Relaxed structures from a DFT study of these cases:
- C on O's site with added H near the interface of amorphous Al2O3 on β-Ga2O3(-201)
- C on O's site near the interface of amorphous Al2O3 on β-Ga2O3(-201)

They can include metastable forms and reference structures, such as a clean host or a free molecule. Learned potentials proposed many of the starting structures, and made any amorphous part.

A periodic cell (Al48CGa60O161, charge +4), relaxed in r2SCAN:
270
Lattice="10.5862 0 0 0.3246 10.5813 0 0 0 25.3893" pbc="T T T"
Al 0.486 9.933 0.011
Ga 6.001 8.672 0.12
Ga 3.716 6.648 0.177
Ga 9.917 2.257 0.322
Ga 7.861 0.129 0.412
Ga 1.725 4.233 0.405
O 3.405 4.854 0.832
O 5.476 6.938 0.808
O 1.018 2.684 1.103
O 6.256 3.996 1.139
O 0.421 5.511 1.076
O 7.617 9.078 1.079
O 4.795 9.926 1.117
O 9.623 0.46 1.195
O 3.911 1.897 1.23
O 8.419 6.124 1.159
O 6.68 1.396 1.292
O 2.663 7.663 1.288
O 10.517 8.483 1.318
O 1.889 10.412 1.31
O 8.9 3.343 1.477
Ga 6.504 5.865 1.985
Ga 4.376 3.744 2.054
Ga 3.257 9.255 2.132
Ga 2.127 1.584 2.193
Ga 1.082 7.159 2.192
Ga 8.731 8.009 2.159
Ga 5.113 0.765 2.38
Ga 7.304 2.876 2.439
Ga 9.438 4.937 2.441
Ga 10.888 10.085 2.611
O 4.998 5.277 3.137
O 2.824 3.183 3.184
O 9.939 6.711 3.248
O 7.186 7.324 3.191
O 3.372 0.373 3.3
O 5.54 2.509 3.325
O 7.71 4.623 3.33
O 1.544 8.8 3.388
O 0.691 1.052 3.478
O 2.101 6.049 3.46
O 4.32 8.19 3.459
O 9.311 9.419 3.501
O 8.324 1.776 3.645
O 10.555 3.97 3.615
O 6.453 10.255 3.568
Ga 3.836 6.477 3.905
Ga 10.053 2.259 3.995
Ga 1.719 4.353 4.023
Ga 6.037 8.509 3.975
Ga 7.819 0.089 4.104
Ga 3.276 0.513 5.128
Ga 5.398 2.656 5.146
Ga 7.579 4.785 5.133
Ga 9.791 6.909 5.074
Ga 1.498 8.899 5.197
O 4.951 0.992 5.812
O 7.073 3.124 5.78
O 9.256 5.272 5.753
O 0.843 7.292 5.833
O 3.134 9.444 5.79
O 9.946 2.395 5.888
O 1.53 4.529 5.926
O 6.427 5.938 5.932
O 3.704 6.613 5.87
O 5.95 8.685 5.936
O 0.339 10.146 5.914
O 7.693 0.255 5.994
O 2.16 1.711 5.972
O 4.26 3.837 5.952
O 8.635 8.047 5.994
Ga 8.239 2.091 6.81
Ga 10.352 4.124 6.771
Ga 9.389 9.561 6.818
Ga 0.608 1.121 6.907
Ga 4.884 5.369 6.927
Ga 1.999 6.235 6.91
Ga 7.087 7.398 6.918
Ga 6.28 10.375 6.892
Ga 2.746 3.242 6.968
Ga 4.133 8.344 6.951
O 9.411 0.754 7.81
O 0.956 2.915 7.902
O 8.852 3.576 7.987
O 3.144 5.042 7.99
O 5.325 7.136 7.973
O 2.563 7.773 7.997
O 4.764 9.894 8.012
O 3.811 2.196 8.248
O 5.943 4.34 8.221
O 0.399 5.521 8.207
O 8.116 6.446 8.243
O 10.295 8.543 8.231
O 7.505 9.5 8.201
O 1.552 0.112 8.27
O 6.85 1.579 8.277
Ga 3.274 0.516 8.775
Ga 5.453 2.699 8.845
Ga 7.652 4.745 8.778
Ga 9.806 6.877 8.825
Ga 1.417 8.986 8.777
Ga 8.145 0.485 9.059
Ga 0.686 3.907 9.418
Ga 5.085 7.268 9.813
Ga 3.006 5.241 9.864
Ga 7.152 9.262 10.104
O 0.125 1.552 10.258
C 9.593 1.742 10.261
O 2.324 3.597 10.293
O 4.679 5.6 10.426
O 6.79 7.561 10.436
O 8.852 9.927 10.435
O 1.792 6.411 10.643
O 3.962 8.477 10.619
O 5.767 0.061 10.689
O 3.046 0.673 10.651
O 5.305 2.766 10.706
O 10.104 4.404 10.695
O 7.439 4.774 10.669
O 9.631 7.095 10.687
O 1.233 9.173 10.652
Ga 3.333 2.492 11.571
Ga 10.039 8.828 11.634
Ga 5.645 4.55 11.718
Ga 2.43 7.881 11.699
Ga 4.561 9.993 11.697
Ga 1.411 0.188 11.78
Ga 0.247 5.917 11.762
Ga 7.834 6.72 11.797
Ga 8.618 3.943 11.906
Ga 6.172 1.558 11.962
O 1.811 1.869 12.513
O 10.637 10.394 12.543
O 4.021 3.972 12.582
O 8.466 8.299 12.625
O 9.623 2.585 12.667
O 6.292 6.06 12.722
O 2.863 9.584 12.746
O 7.465 0.5 12.776
O 4.535 1.188 12.799
O 6.9 3.276 12.758
O 1.239 4.728 12.841
O 9.063 5.551 12.838
O 0.652 7.611 12.808
O 5.673 8.901 12.807
O 3.446 6.838 12.935
Ga 9.148 0.943 13.373
Ga 0.715 3.062 13.364
Ga 2.914 5.161 13.49
Ga 5.126 7.279 13.513
Ga 7.31 9.414 13.486
Al 4.568 1.218 14.631
Al 6.846 3.396 14.642
Al 2.763 9.711 14.551
Al 9.093 5.574 14.701
Al 0.532 7.686 14.673
O 6.225 1.758 14.947
O 4.424 10.13 14.95
O 8.537 3.916 14.989
O 1.252 0.279 15.101
O 10.742 6.011 15.121
O 9.025 1.006 15.171
O 0.637 2.916 15.161
O 5.615 4.564 15.216
O 2.131 8.233 15.239
O 2.826 5.062 15.278
O 7.937 6.741 15.328
O 5.274 7.402 15.338
O 7.211 9.538 15.289
O 3.433 2.347 15.372
O 9.918 8.794 15.405
Al 1.761 1.739 16.02
Al 6.372 6.115 15.977
Al 4.002 3.92 16.143
Al 7.21 0.728 16.168
Al 9.587 2.78 16.206
Al 5.496 9.081 16.223
Al 10.427 10.386 16.204
Al 1.327 5.197 16.491
Al 8.402 8.325 16.472
O 7.868 2.376 16.926
O 5.552 0.197 17.032
O 0.049 1.424 17.1
Al 2.286 8.338 17.098
O 10.443 4.195 17.168
O 3.9 9.092 17.288
O 8.657 10.271 17.258
O 6.907 5.261 17.404
O 1.421 6.804 17.358
O 6.694 8.114 17.359
O 0.976 9.525 17.446
O 2.534 1.073 17.546
O 2.617 4.215 17.453
O 5.057 3.522 17.663
O 9.254 7.198 17.708
Al 4.024 0.188 17.948
Al 6.935 3.415 18.101
Al 1.006 0.484 18.313
Al 8.192 5.923 18.394
Al 3.79 4.127 18.749
Al 0.263 7.391 18.715
Al 7.768 0.491 18.902
Al 10.198 4.077 18.919
O 8.443 4.222 18.971
O 6.625 1.889 19.135
Al 6.598 8.245 19.154
O 10.659 5.726 19.556
O 2.106 7.925 19.555
O 4.355 0.448 19.677
O 4.165 5.573 19.662
O 7.461 6.781 19.742
O 4.904 8.339 19.728
O 7.531 9.596 19.749
O 0.465 2.838 19.828
O 9.153 0.664 19.901
O 10.29 8.569 19.93
O 1.166 0.159 19.963
O 3.481 2.926 19.997
Al 3.587 7.179 20.133
Al 5.212 2.058 20.272
Al 1.933 3.044 20.809
Al 1.234 9.094 20.841
Al 4.407 9.713 20.809
Al 10.533 1.251 20.925
O 5.816 3.713 20.934
Al 9.062 9.566 20.902
Al 5.029 5.293 21.331
Al 0.32 5.796 21.307
Al 7.982 6.467 21.416
O 1.657 4.634 21.654
O 9.244 5.214 21.849
O 4.077 6.847 21.813
O 2.907 9.399 21.763
O 1.567 1.801 21.947
O 8.655 8.001 21.933
O 10.605 10.212 21.936
O 5.42 1.462 21.965
O 0.929 7.302 21.976
O 6.402 6.221 22.093
O 5.527 9.308 22.108
O 9.504 2.186 22.244
O 8.152 10.517 22.338
Al 5.616 3.125 22.736
O 4.296 4.386 22.748
Al 6.165 0.053 22.75
Al 5.486 7.623 22.831
Al 8.904 3.714 22.895
Al 2.656 4.741 23.144
Al 9.269 0.628 23.218
O 7.202 3.687 23.467
Al 3.117 9.384 23.55
Al 1.755 1.698 23.664
Al 1 7.354 23.711
Al 8.638 8.281 23.675
O 6.933 7.95 24.003
O 3.068 0.507 24.095
O 2.079 3.385 24.139
O 2.194 6.097 24.219
O 9.889 7.034 24.234
O 4.276 8.124 24.205
O 1.542 8.929 24.265
O 0.255 1.016 24.368
O 5.279 2.409 24.395
O 9.757 4.112 24.431
O 9.419 9.718 24.425
O 6.219 10.489 24.516
O 8.274 1.673 24.698
Al 4.501 0.966 25.115
Al 6.832 2.872 25.096
Al 9.608 5.651 25.275

A periodic cell (Al48CGa60O161, charge +4), relaxed in r2SCAN:
270
Lattice="10.5862 0 0 0.3246 10.5813 0 0 0 25.3893" pbc="T T T"
Al 0.483 9.918 0.013
Ga 5.984 8.651 0.13
Ga 3.711 6.623 0.204
Ga 9.916 2.234 0.324
Ga 7.849 0.112 0.405
Ga 1.74 4.199 0.442
O 3.417 4.826 0.84
O 5.469 6.911 0.8
O 7.632 9.043 1.042
O 1.026 2.636 1.083
O 0.437 5.468 1.079
O 4.8 9.919 1.112
O 9.618 0.442 1.171
O 3.927 1.885 1.239
O 6.252 3.979 1.156
O 8.422 6.076 1.155
O 6.689 1.391 1.281
O 2.637 7.653 1.27
O 10.509 8.461 1.31
O 1.881 10.399 1.302
O 8.871 3.334 1.435
Ga 6.497 5.834 1.982
Ga 4.378 3.726 2.083
Ga 3.239 9.237 2.132
Ga 2.122 1.563 2.209
Ga 1.073 7.137 2.211
Ga 8.735 7.985 2.165
Ga 5.108 0.756 2.4
Ga 7.31 2.857 2.464
Ga 9.423 4.906 2.467
Ga 10.876 10.073 2.609
O 4.996 5.26 3.14
O 7.177 7.295 3.138
O 2.815 3.16 3.183
O 9.935 6.674 3.247
O 3.361 0.349 3.293
O 5.554 2.482 3.351
O 7.717 4.576 3.374
O 2.101 6.005 3.439
O 4.301 8.155 3.411
O 1.528 8.789 3.38
O 0.683 1.028 3.485
O 9.293 9.417 3.471
O 10.562 3.92 3.59
O 6.466 10.228 3.551
O 8.346 1.758 3.655
Ga 3.822 6.451 3.916
Ga 6.023 8.472 3.91
Ga 7.823 0.078 4.122
Ga 10.068 2.235 4.077
Ga 1.71 4.323 4.051
Ga 3.227 0.487 5.123
Ga 9.809 6.825 5.095
Ga 5.408 2.619 5.185
Ga 7.609 4.709 5.196
Ga 1.439 8.898 5.198
O 4.917 0.944 5.781
O 9.29 5.183 5.779
O 0.879 7.25 5.764
O 5.895 8.594 5.829
O 3.101 9.408 5.771
O 7.08 3.052 5.859
O 1.536 4.46 5.937
O 3.697 6.569 5.861
O 8.648 7.999 5.912
O 10.852 10.123 5.93
O 7.644 0.278 6.022
O 2.128 1.681 5.979
O 9.957 2.375 5.952
O 4.269 3.802 5.969
O 6.455 5.887 5.961
Ga 6.237 10.239 6.73
Ga 0.586 1.079 6.94
Ga 8.291 2.032 6.877
Ga 4.88 5.359 6.924
Ga 1.944 6.194 6.933
Ga 7.117 7.388 6.913
Ga 4.107 8.276 6.914
Ga 9.313 9.515 6.888
Ga 2.71 3.227 6.966
Ga 10.369 4.122 6.969
O 9.379 0.706 7.872
O 7.514 9.174 7.898
O 0.948 2.862 7.995
O 3.147 4.982 7.994
O 5.312 7.11 7.969
O 2.578 7.723 7.992
O 4.803 9.842 7.951
O 8.812 3.506 8.059
O 0.422 5.604 8.05
O 1.584 0.038 8.235
O 3.761 2.166 8.235
O 10.305 8.479 8.196
O 5.918 4.365 8.268
O 8.119 6.403 8.273
O 6.7 1.724 8.498
Ga 3.309 0.446 8.732
Ga 7.644 4.714 8.822
Ga 9.846 6.8 8.794
Ga 1.418 8.923 8.751
Ga 5.19 2.905 9.021
C 7.129 1.025 9.496
Ga 9.155 0.752 9.706
Ga 7.561 9.087 9.719
Ga 0.705 3.065 9.835
Ga 2.911 5.168 9.839
Ga 5.088 7.269 9.814
O 6.309 0.239 10.067
O 0.125 1.384 10.384
O 2.439 3.473 10.396
O 4.607 5.6 10.446
O 6.791 7.659 10.446
O 9.141 9.655 10.373
O 3.142 0.625 10.598
O 1.787 6.377 10.64
O 3.988 8.487 10.644
O 1.256 9.102 10.615
O 10.156 4.26 10.683
O 7.442 4.783 10.721
O 9.625 6.975 10.67
O 5.318 2.805 10.857
Ga 1.253 0.288 11.546
Ga 3.447 2.436 11.702
Ga 0.265 5.807 11.677
Ga 2.42 7.878 11.66
Ga 10.098 8.698 11.697
Ga 5.616 4.601 11.771
Ga 7.84 6.699 11.751
Ga 4.402 10.002 11.817
Ga 8.664 3.925 11.926
O 1.859 1.813 12.544
O 7.481 0.466 12.614
O 10.664 10.286 12.61
O 4.519 1.089 12.749
Ga 6.189 1.782 12.654
O 9.634 2.577 12.745
O 4.069 3.971 12.729
O 6.274 6.129 12.713
O 8.485 8.23 12.679
O 2.74 9.62 12.684
O 9.083 5.551 12.824
O 0.659 7.557 12.801
O 5.669 8.96 12.752
O 1.253 4.709 12.851
O 6.985 3.422 12.958
O 3.422 6.88 12.96
Ga 9.172 0.892 13.283
Ga 0.76 3.021 13.351
Ga 7.324 9.405 13.424
Ga 2.909 5.189 13.502
Ga 5.108 7.342 13.489
Al 2.64 9.782 14.452
Al 0.502 7.731 14.638
O 6.207 1.72 14.743
Al 9.119 5.677 14.651
O 4.312 10.039 14.897
Al 6.982 3.39 14.966
O 8.667 4.037 15.045
O 1.173 0.333 15.131
O 8.942 0.967 15.082
O 10.754 6.077 15.139
Al 4.591 1.079 15.195
O 0.692 2.982 15.16
O 2.057 8.325 15.235
O 7.145 9.6 15.245
O 5.643 4.546 15.31
O 2.84 5.108 15.298
O 7.922 6.785 15.346
O 5.265 7.414 15.338
O 9.873 8.832 15.387
O 3.421 2.342 15.519
Al 7.292 0.735 16.019
Al 6.358 6.122 15.96
Al 1.695 1.771 16.099
Al 10.443 10.445 16.107
Al 9.694 2.965 16.165
Al 3.991 3.964 16.18
Al 5.382 9.072 16.218
Al 1.372 5.293 16.501
Al 8.371 8.362 16.453
O 7.636 2.549 16.637
O 5.254 0.41 16.808
O 10.507 1.522 17.023
Al 2.19 8.463 17.077
O 10.529 4.272 17.192
O 8.573 10.367 17.233
O 3.827 9.14 17.325
O 6.867 5.354 17.448
O 1.406 6.895 17.373
O 6.665 8.293 17.386
O 2.665 4.329 17.497
O 0.843 9.604 17.471
O 2.327 1.111 17.647
O 5.072 3.513 17.716
O 9.227 7.261 17.718
Al 3.82 0.241 17.993
Al 6.915 3.455 18.083
Al 8.204 5.958 18.4
Al 0.621 0.573 18.459
Al 0.25 7.424 18.724
Al 3.819 4.159 18.787
Al 7.928 0.511 18.9
Al 10.245 4.11 18.93
O 8.474 4.22 18.882
O 6.752 1.881 19.096
Al 6.651 8.319 19.187
O 9.534 0.86 19.479
O 10.637 5.768 19.572
O 2.122 7.926 19.607
O 4.421 0.462 19.65
O 4.217 5.601 19.68
O 4.946 8.376 19.742
O 0.556 2.9 19.828
O 7.504 6.827 19.767
O 7.692 9.637 19.782
O 1.284 0.147 19.997
O 3.54 2.939 20.02
O 10.305 8.584 19.965
Al 3.628 7.206 20.145
Al 5.291 2.067 20.242
Al 1.998 3.068 20.833
Al 1.294 9.108 20.837
Al 4.428 9.75 20.824
Al 0.038 1.268 20.949
O 5.879 3.718 20.914
Al 9.076 9.398 21.038
Al 5.053 5.291 21.335
Al 0.344 5.803 21.323
Al 7.991 6.422 21.439
O 1.694 4.657 21.668
O 9.262 5.183 21.84
O 4.103 6.854 21.826
O 2.945 9.41 21.796
O 5.465 1.461 21.938
O 10.574 10.237 21.875
O 1.587 1.828 21.969
O 0.922 7.308 22.008
O 8.67 7.933 22.023
O 6.415 6.207 22.107
O 5.578 9.307 22.091
O 9.497 2.167 22.185
O 8.172 10.527 22.283
Al 5.645 3.114 22.737
O 4.315 4.359 22.722
Al 6.193 0.055 22.752
Al 5.495 7.627 22.841
Al 8.921 3.688 22.889
Al 9.265 0.628 23.215
Al 2.689 4.743 23.165
O 7.225 3.678 23.473
Al 3.128 9.387 23.583
Al 1.772 1.703 23.694
Al 1.018 7.338 23.742
Al 8.645 8.199 23.781
O 6.927 7.921 24.021
O 3.085 0.513 24.11
O 2.102 3.39 24.151
O 2.242 6.108 24.222
O 4.298 8.146 24.213
O 0.254 1.002 24.339
O 9.913 6.977 24.273
O 1.542 8.93 24.262
O 5.302 2.396 24.388
O 9.787 4.064 24.414
O 9.428 9.69 24.394
O 6.246 10.481 24.51
O 8.279 1.64 24.664
Al 4.525 0.957 25.132
Al 6.848 2.859 25.119
Al 9.625 5.579 25.3

A periodic cell (Al48CGa60O161, charge +4), relaxed in r2SCAN:
270
Lattice="10.5862 0 0 0.3246 10.5813 0 0 0 25.3893" pbc="T T T"
Al 0.489 9.902 0.003
Ga 5.984 8.63 0.11
Ga 3.716 6.592 0.185
Ga 9.923 2.211 0.317
Ga 7.855 0.087 0.398
Ga 1.748 4.166 0.444
O 3.424 4.795 0.841
O 5.474 6.88 0.777
O 7.636 9.015 1.03
O 1.034 2.605 1.087
O 0.448 5.441 1.067
O 8.428 6.042 1.148
O 4.804 9.882 1.112
O 9.627 0.414 1.167
O 3.934 1.851 1.24
O 6.264 3.947 1.152
O 6.69 1.355 1.284
O 2.644 7.614 1.261
O 10.514 8.427 1.304
O 1.888 10.367 1.304
O 8.882 3.296 1.443
Ga 6.497 5.804 1.961
Ga 4.381 3.687 2.081
Ga 3.248 9.194 2.119
Ga 2.127 1.523 2.21
Ga 1.081 7.09 2.193
Ga 8.737 7.954 2.152
Ga 5.115 0.715 2.391
Ga 7.308 2.824 2.458
Ga 9.423 4.867 2.458
Ga 10.881 10.031 2.603
O 5.009 5.218 3.127
O 7.177 7.256 3.118
O 2.825 3.113 3.186
O 9.947 6.623 3.233
O 3.368 0.301 3.298
O 5.557 2.438 3.359
O 7.729 4.527 3.387
O 2.108 5.957 3.442
O 4.298 8.11 3.416
O 1.535 8.736 3.364
O 0.687 0.988 3.491
O 9.292 9.382 3.455
O 6.465 10.185 3.548
O 8.343 1.722 3.647
O 10.574 3.886 3.584
Ga 3.836 6.396 3.913
Ga 6.025 8.428 3.898
Ga 10.062 2.204 4.042
Ga 7.821 0.042 4.104
Ga 1.723 4.272 4.056
Ga 3.259 0.397 5.13
Ga 9.838 6.709 5.08
Ga 5.415 2.546 5.197
Ga 7.62 4.615 5.212
Ga 1.459 8.797 5.175
O 4.937 0.866 5.794
O 9.311 5.078 5.78
O 0.896 7.164 5.769
O 5.889 8.534 5.819
O 3.088 9.338 5.801
O 9.969 2.294 5.937
O 7.089 2.956 5.881
O 1.552 4.368 5.946
O 3.724 6.481 5.853
O 8.667 7.881 5.858
O 10.855 10.024 5.881
O 7.664 0.222 6.008
O 2.169 1.576 6.029
O 4.272 3.71 6
O 6.462 5.781 5.989
Ga 0.575 0.994 6.818
Ga 9.307 9.407 6.812
Ga 6.25 10.168 6.756
Ga 8.316 1.935 6.888
Ga 1.972 6.081 6.903
Ga 7.137 7.295 6.909
Ga 4.154 8.187 6.881
Ga 2.728 3.144 7.025
Ga 10.37 4.046 7
Ga 4.899 5.253 6.973
O 7.57 9.04 7.79
O 9.385 0.603 7.853
O 0.948 2.808 8.018
O 3.166 4.92 8.007
O 0.428 5.554 8.05
O 5.35 7.049 7.967
O 2.648 7.591 7.971
O 4.737 9.799 7.965
O 8.78 3.398 8.061
O 8.141 6.292 8.246
O 10.331 8.437 8.212
O 3.736 2.089 8.316
O 5.921 4.189 8.302
O 1.731 10.532 8.335
Ga 3.212 0.389 8.817
O 6.509 1.272 8.752
Ga 7.63 4.629 8.837
Ga 9.832 6.738 8.805
Ga 1.504 8.689 8.776
Ga 5.239 2.719 9.117
Ga 10.11 0.195 9.462
C 6.318 0.316 9.631
Ga 7.657 9.238 9.629
Ga 2.965 5.229 9.85
Ga 5.158 7.362 9.813
Ga 0.736 3.121 9.859
O 2.459 3.554 10.441
O 4.647 5.698 10.442
O 6.882 7.769 10.375
O 9.222 9.783 10.374
O 5.403 0.475 10.463
O 0.246 1.457 10.496
O 1.805 6.459 10.608
O 3.972 8.555 10.595
O 1.21 9.15 10.576
O 2.975 0.678 10.672
O 10.174 4.327 10.67
O 7.456 4.826 10.717
O 9.637 7.026 10.664
O 5.315 2.924 10.962
Ga 1.324 0.415 11.726
Ga 0.279 5.873 11.67
Ga 7.861 6.787 11.709
Ga 2.44 7.95 11.672
Ga 10.104 8.763 11.73
Ga 3.431 2.575 11.809
Ga 5.631 4.704 11.785
Ga 4.455 10.096 11.759
Ga 8.671 3.991 11.929
O 7.456 0.548 12.543
Ga 6.17 1.883 12.587
O 10.685 10.348 12.643
O 1.895 1.94 12.696
O 6.3 6.234 12.685
O 8.494 8.314 12.662
O 5.671 9.029 12.727
O 2.76 9.664 12.692
O 9.65 2.655 12.753
O 4.08 4.106 12.771
O 9.094 5.622 12.815
O 0.676 7.616 12.802
O 4.485 1.201 12.891
O 1.266 4.801 12.858
O 7.003 3.502 12.969
O 3.439 6.966 12.964
Ga 9.147 0.966 13.239
Ga 0.737 3.142 13.411
Ga 7.322 9.492 13.39
Ga 2.907 5.298 13.541
Ga 5.128 7.426 13.491
Al 2.649 9.794 14.47
Al 9.116 5.723 14.645
O 6.24 1.772 14.725
Al 0.507 7.763 14.652
Al 6.993 3.432 14.95
O 4.32 10.047 14.881
O 8.931 0.99 15.049
Al 4.582 1.126 15.009
O 8.677 4.082 15.042
O 1.186 0.366 15.126
O 10.755 6.108 15.139
O 0.695 3.056 15.209
O 2.062 8.343 15.25
O 7.149 9.632 15.213
O 5.647 4.582 15.308
O 2.844 5.162 15.326
O 7.919 6.824 15.341
O 5.267 7.454 15.334
O 9.877 8.861 15.382
O 3.429 2.372 15.497
Al 7.259 0.773 16.006
Al 6.356 6.159 15.954
Al 1.709 1.809 16.088
Al 10.437 10.486 16.085
Al 9.675 3.005 16.189
Al 3.998 3.982 16.173
Al 5.39 9.129 16.198
Al 8.368 8.402 16.436
Al 1.363 5.309 16.514
O 7.661 2.591 16.639
O 5.271 0.455 16.744
O 10.499 1.549 17.014
Al 2.199 8.491 17.098
O 10.501 4.318 17.215
O 8.565 10.399 17.211
O 3.836 9.188 17.314
O 6.866 5.384 17.439
O 1.406 6.917 17.379
O 6.67 8.332 17.369
O 2.65 4.323 17.495
O 0.844 9.635 17.459
O 2.33 1.152 17.639
O 5.072 3.537 17.714
O 9.224 7.291 17.708
Al 3.848 0.301 17.939
Al 6.914 3.482 18.077
Al 0.628 0.601 18.439
Al 8.204 5.983 18.386
Al 0.237 7.441 18.711
Al 3.809 4.165 18.78
Al 7.93 0.53 18.88
Al 10.228 4.134 18.946
O 8.458 4.25 18.899
O 6.753 1.901 19.084
Al 6.656 8.342 19.168
O 9.531 0.878 19.471
O 4.432 0.479 19.617
O 10.632 5.792 19.577
O 2.141 7.96 19.59
O 4.209 5.607 19.675
O 4.954 8.384 19.729
O 0.544 2.92 19.833
O 7.507 6.851 19.754
O 7.698 9.656 19.771
O 1.282 0.175 19.984
O 3.539 2.948 20.018
O 10.315 8.602 19.956
Al 3.635 7.22 20.132
Al 5.295 2.075 20.229
Al 1.995 3.073 20.825
Al 1.304 9.135 20.814
Al 4.432 9.767 20.793
Al 10.618 1.28 20.936
O 5.877 3.723 20.913
Al 9.079 9.407 21.023
Al 5.049 5.296 21.327
Al 0.346 5.81 21.323
Al 7.993 6.426 21.419
O 1.692 4.658 21.668
O 9.263 5.185 21.838
O 4.106 6.862 21.815
O 2.951 9.428 21.779
O 5.467 1.463 21.927
O 10.577 10.246 21.865
O 1.585 1.834 21.963
O 0.933 7.309 22.004
O 8.681 7.933 22.006
O 6.418 6.208 22.09
O 5.574 9.314 22.073
O 9.495 2.166 22.184
O 8.174 10.521 22.282
Al 6.192 0.054 22.74
Al 5.645 3.116 22.726
O 4.318 4.365 22.724
Al 5.499 7.631 22.819
Al 8.922 3.689 22.88
Al 9.269 0.622 23.204
Al 2.688 4.733 23.16
O 7.227 3.67 23.468
Al 3.139 9.383 23.563
Al 1.774 1.694 23.683
Al 1.03 7.333 23.735
Al 8.655 8.191 23.763
O 6.935 7.917 24.002
O 3.087 0.507 24.104
O 2.103 3.379 24.149
O 2.256 6.101 24.218
O 4.309 8.144 24.201
O 0.259 0.993 24.336
O 9.923 6.968 24.266
O 1.555 8.924 24.256
O 5.303 2.39 24.381
O 9.786 4.048 24.412
O 9.436 9.678 24.386
O 6.243 10.472 24.501
O 8.28 1.624 24.665
Al 4.53 0.949 25.118
Al 6.856 2.844 25.103
Al 9.636 5.568 25.289
